Simulation summary

We ran PBEsol on ordered Sc0.5Al0.5N (P3m1) (remark: doubtful) and found that its hole effective mass (harmonic mean over directions) is 7.843 m_0.
We ran PBEsol on ordered NiGe0.5Si0.5 (Pmn2_1) and found that its longest Si bond length in the first coordination shell is 2.411 Å.